Calculated properties

HISS predicts that a neutral Cu interstitial defect in ordered Mg<sub>0.4</sub>Zn<sub>0.6</sub>S<sub>0.8</sub>Te<sub>0.2</sub> (Cm) (30-atom supercell) has a calculated maximum gap around the Fermi energy of 0.579 eV, a net spin magnetic moment per cell of 1 Bohr magnetons and a maximum local spin moment of 0.066 Bohr magnetons.

rVV10 predicts that a 2D form of CaSb<sub>2</sub>O<sub>4</sub> (C2/m) (2-layer-thick film) has an electron effective mass of 0.64 mₑ.

r²SCAN+D3(BJ)-ATM gives the (11-20) facet of CuHfNS (R-3m) (7.2 Å thick layer) a valence band maximum below the vacuum level of 5.31 eV.

r2SCAN meta-GGA gives the (110) facet of MgTaRh<sub>2</sub> (P4/mmm) (4.3 Å thick layer) (remark: doubtful: it includes the strain energy of another functional's geometry) a surface energy γ of 1.82 J m-2.

HSEsol gives the (010) facet of KRuPb<sub>2</sub>O<sub>6</sub> (P2<sub>1</sub>/c) (12.5 Å thick layer) a density of states N(E) averaged over approximately E<sub>F</sub> ± 0.2 eV of 0.113 states/eV per atom, a spin polarization around the Fermi energy of -21.46 % and a maximum local spin moment of 1.409 Bohr magnetons.

MACE-MPA-0 (machine-learned potential) gives a neutral Co vacancy (site 3 of 3) in Mn2Fe9Co5 (P4/mmm) (32-atom cell, from the pure elements) a defect formation energy of 2.02 eV.

GGA-PBEsol predicts that the (10-10) facet of YCuIn (P-62m) (19.3 Å thick layer) has a surface energy γ of 1.51 J m-2.

HISS gives the (11-20) facet of Cs<sub>2</sub>K<sub>2</sub>HgSb<sub>2</sub> (R-3m) (6.1 Å thick layer) an electron affinity of 1.44 eV.

r2SCAN meta-GGA gives the (100) facet of perovskite LuGaO<sub>3</sub> (Pnma) (11.0 Å thick layer) a calculated E<sub>g</sub> of 3.14 eV.

HSE06+D3(BJ) gives Ga on the In site (site 3 of 8) in ordered InTe<sub>0.25</sub>Se<sub>0.375</sub>S<sub>0.375</sub> (Pm) (1 in every 16 substituted) a calculated maximum gap around the Fermi energy of 1.290 eV and a calculated highest occupied to lowest unoccupied eigenvalue gap of 1.290 eV.

r2SCAN meta-GGA gives Mn on the Ir site in Ca<sub>2</sub>IrRh<sub>3</sub> (R-3m) (1 in every 4 substituted) a substitution energy E<sub>sub</sub> of -0.21 eV.

GGA-PBEsol predicts that the (110) facet of Y<sub>5</sub>ScAl<sub>4</sub> (P4/mmm) (10.1 Å thick layer) has a calculated E<sub>g</sub> of 0.00 eV.

r²SCAN+D3(BJ) gives a 2D form of AuPS<sub>2</sub> (Pm) (1-layer) a cleavage energy E<sub>cl</sub> of 0.37 J m-2.

DFT-LDA predicts that N substituting for P (next to 3 Al and 1 In) in InAl3PAs3 (P3m1) (1 in 6) (remark: doubtful: it includes the strain energy of another functional's geometry) has a substitution energy E<sub>sub</sub> of 0.38 eV.

GGA-PBEsol gives NbV<sub>2</sub>Mo (P4/mmm) a calculated E<sub>g</sub> of 0.00 eV.

HSE06 hybrid DFT gives a neutral vacancy on the Pd sublattice in Mg<sub>10</sub>LaPd<sub>2</sub> (P-1) (26-atom supercell) a density of states N(E) averaged over approximately E<sub>F</sub> ± 0.4 eV of 0.469 states/eV per atom.

vdW-DF-C09 gives Ag on the Mg site in SrMg<sub>2</sub>AuGa (I4mm) (1 in every 10 substituted) a density of states N(E) averaged over approximately E<sub>F</sub> ± 0.4 eV of 0.552 states/eV per atom.

r2SCAN meta-GGA predicts that Te on the P site (site 2 of 5) in Ga<sub>5</sub>AlP<sub>5</sub>Sb (Pmm2) (1 in every 20 substituted) has an a of 3.961 Å, a b lattice parameter of 3.979 Å, a c lattice constant of 16.69 Å, a mean distance between the dopant and its 4 nearest neighbours of 2.678 Å and an atomic volume change ΔΩ/Ω<sub>0</sub> of 1.462 %.

mBEEF gives vanadium digermanide (Fmmm) a density of states N(E) averaged over approximately E<sub>F</sub> ± 0.4 eV of 0.471 states/eV per atom.

GGA-PBEsol predicts that Zn on the Si site in Hf<sub>2</sub>IrSi<sub>2</sub> (C2/m) (1 in every 12 substituted) has a substitution energy E<sub>sub</sub> of 1.19 eV.

optPBE-vdW predicts that a neutral native Ge interstitial in Ca<sub>2</sub>Ir<sub>3</sub>PdGe<sub>4</sub> (P-4m2) (30-atom supercell) has a density of states N(E) averaged over approximately E<sub>F</sub> ± 0.4 eV of 0.481 states/eV per atom.

PET-OMat-S (machine-learned potential) predicts that the (001) facet of palladium phosphide sulfide (P2<sub>1</sub>3) (11.6 Å thick layer) has a surface energy γ of 0.36 J m-2.

GGA-PBEsol predicts that ZrAuCu (P-6m2) has a lowest zone-center optical phonon frequency (negative if imaginary) of 92.34 cm⁻¹.

BLYP predicts that the (100) facet of ordered Sr<sub>0.8</sub>Ca<sub>0.2</sub>S (I4/mmm) (4.2 Å thick layer) (remark: doubtful: it includes the strain energy of another functional's geometry) has a surface energy γ of 0.58 J m-2.

HISS gives a neutral vacancy on the W sublattice (next to 4 Mo and 4 W) in W<sub>3</sub>Mo<sub>4</sub> (I4/mmm) (35-atom supercell) a density of states N(E) averaged over approximately E<sub>F</sub> ± 0.4 eV of 0.401 states/eV per atom.

HSE06 hybrid DFT gives a thin (100)-oriented layer of Zr<sub>2</sub>Ge (slab thickness of about 8 Å) a density of states N(E) averaged over approximately E<sub>F</sub> ± 0.2 eV of 0.904 states/eV per atom.

GGA-PBEsol predicts that Cd on the Al site (12-fold site) in IrCuAl<sub>2</sub> (Cmme) (1 in every 24 substituted) has a density of states N(E) averaged over approximately E<sub>F</sub> ± 0.4 eV of 0.065 states/eV per atom.

r²SCAN+D4 gives a neutral native Se interstitial in LaAgSeTe (R-3m) (32-atom supercell, referenced to the pure elements) a defect formation energy of 0.50 eV.

r²SCAN+rVV10 predicts that Se on the At site (site 2 of 3) in ordered K<sub>0.8</sub>Na<sub>0.2</sub>At (R-3m) (1 in every 15 substituted) has a calculated maximum gap around the Fermi energy of 2.447 eV and a calculated highest occupied to lowest unoccupied eigenvalue gap of 0.694 eV.

HSE06 hybrid DFT gives S on the N site (next to 1 Al and 3 Ga) in ordered In<sub>0.125</sub>Ga<sub>0.625</sub>Al<sub>0.25</sub>N (P-4m2) (1 in every 16 substituted) (remark: doubtful: the cell isn't fully relaxed) a calculated maximum gap around the Fermi energy of 2.615 eV and a calculated highest occupied to lowest unoccupied eigenvalue gap of 0.000 eV.

PET-OMAD-S (machine-learned potential) predicts that the (11-20) surface of BaPd2Au (R-3m) (4.6 Å film) has a surface energy γ of 0.98 J m-2.

SOGGA predicts that the (100) facet of VRh<sub>2</sub>Ga (I4/mmm) (7.8 Å thick layer) has a calculated E<sub>g</sub> of 0.00 eV.